r2SCAN+rVV10 predicts that La$_2$TeZn in Cmcm has a nearest-neighbour spacing d(Zn–Zn) of 2.89 Å, a nearest-neighbour La–Te distance of 3.21 Å and a nearest-neighbour La–Zn distance of 3.24 Å.